DFT results

At the r²SCAN+rVV10 on rescaled PBEsol geometries level, cleavage along a (0001) plane doped with Mo at Co sites in Co [P6₃/mmc] (Mo coverage 4.78 atoms nm⁻² or 1 per 4 primitive 1×1 cells, no net cell charge, cleavage through a 1.98 Å interlayer gap) (remark: the same calculation in PBEsol missed its lab check) shows a relaxed ΔW_sep per Mo atom (bulk-to-surface E_seg, negative if embrittling) of 0.06 eV and a change in relaxed work of separation ΔW_sep/W_sep,0 relative to the pure crystal of 0.9 %. According to RPBE on rescaled r²SCAN geometries, cleavage through a sheet of Mo on Cu sites in the (111) plane of Cu [Fm-3m] (4.52 Mo per nm² or 1 per 4 primitive cells of the plane, neutral cell, cut between atomic planes 2.06 Å apart) (remark: the same calculation in r2SCAN missed its lab check) has a relaxed ΔW_sep per Mo atom (bulk-to-surface E_seg, negative if embrittling) of 0.29 eV and a change in relaxed work of separation ΔW_sep/W_sep,0 relative to the pure crystal of 9.1 %.